α-cristobalite SiO₂(101) surface with 4.9 single silanol groups per nm², band of the symmetric C-H stretch of CH3 bonded to O (2 modes per cell) at the reacting site after the step O-Hf(OMe)3* + H2S → O-Hf(OMe)2(SH)* + MeOH (earlier: Hf(OMe)4 monomer binds at O-H and loses OMe as MeOH), lateral cell size 1.6 nm² by DFT-PBEsol (remark: such values missed their lab check in r2SCAN+rVV10; the product may have lower forms) => intensity-weighted harmonic frequency ΣI_iω_i/ΣI_i 2914 1/cm